| Crystal | Symmetry | Method | Result | experiment |
|---|---|---|---|---|
| GdTa₂V₂C₅ | R-3m, No. 166 | r²SCAN | density 10.17 g/cm³; energy above competing phases 107 meV/atom; cohesive energy 7.23 eV/atom; states at Fermi level 0.24 per eV per atom | - |
| FeSI | I2₁2₁2₁, No. 24 | r²SCAN | density 3.73 g/cm³; cohesive energy 3.32 eV/atom | - |
| C5H8O4Se3 | P1 | r2SCAN+D4 | density 2.38 g/cm³; energy above competing phases 283 meV/atom | - |
| La₂ZrZn₉ | R3m, No. 160 | r²SCAN | density 7.20 g/cm³; energy above competing phases 78 meV/atom; cohesive energy 2.53 eV/atom; states at Fermi level 0.55 per eV per atom | - |
| CoCr₂O₇ | C2, No. 5 | r2SCAN+U | density 3.38 g/cm³; energy above competing phases 16 meV/atom | - |
| Ba2HgBi2 | Ibam | GGA-PBE | density 7.25 g/cm³; energy above competing phases -1 meV/atom; cohesive energy 2.54 eV/atom; states at Fermi level 0.154 per eV per atom | - |
| Th₃Pd₃Sb₄ | I-43d, No. 220 | r²SCAN | density 10.25 g/cm³; energy above competing phases -173 meV/atom; cohesive energy 5.18 eV/atom | - |
| Co₂IBr₅ | Fdd2, No. 43 | r2SCAN+rVV10 | density 5.36 g/cm³; energy above competing phases 57 meV/atom; cohesive energy 2.76 eV/atom | - |
| Rb₂HfOF₄ | Pnma, No. 62 | r2SCAN+rVV10 | density 5.31 g/cm³; energy above competing phases -24 meV/atom; cohesive energy 5.43 eV/atom | - |
| LuPtSi | Pnma | r²SCAN | density 12.44 g/cm³; cohesive energy 6.16 eV/atom; states at Fermi level 0.35 per eV per atom | - |
| Na₅Ir₃O₁₂ | R-3, No. 148 | r²SCAN | density 6.38 g/cm³; energy above competing phases 105 meV/atom; cohesive energy 4.13 eV/atom; states at Fermi level 0.45 per eV per atom | - |
| TlCu₃Se₂ | C2/m, No. 12 | r²SCAN | density 7.78 g/cm³; energy above competing phases 20 meV/atom; cohesive energy 3.38 eV/atom | - |
| KLi₃Bi | P-3m1, No. 164 | GGA-PBE | density 2.83 g/cm³; energy above competing phases 63 meV/atom; cohesive energy 2.02 eV/atom; states at Fermi level 0.38 per eV per atom | - |
| LiMnPO₄ | I-4, No. 82 | r2SCAN+U | density 2.97 g/cm³ | LiMnPO4 (lithiophilite, Pnma): density = 3.34 g/cm³ |
| CoMoF₆ | R-3, No. 148 | r2SCAN+U | density 4.19 g/cm³ | - |
| NaMoO₃ | Pnma, No. 62 | r²SCAN | density 4.90 g/cm³; energy above competing phases 6 meV/atom; cohesive energy 5.24 eV/atom; states at Fermi level 0.23 per eV per atom | - |